DFT results

When a (100) slab of cubic perovskite lead hafnium oxide is calculated with G₀W₀@r2SCAN, with the vacuum from r2SCAN, the G₀W₀ ionisation potential (IP) is 6.29 eV and the G0W0 electron affinity is 2.57 eV.

We ran r2SCAN meta-GGA on the (2 0 1) surface plane of Y$_{8}$MnSc$_{7}$O$_{24}$ (space group No. 2) and found that its surface formation energy is 1.28 J m-2.

When beta-indium sulphide is calculated with HSE06 hybrid DFT, the heat of formation is -0.68 eV atom⁻¹. Experimentally, it has a formation enthalpy of -355.8 kJ/mol (298 K).

We ran DD-RSH-CAM on MgAl10O16 (space group Cm) and found that its calculated band gap E$_g$ is 8.19 eV.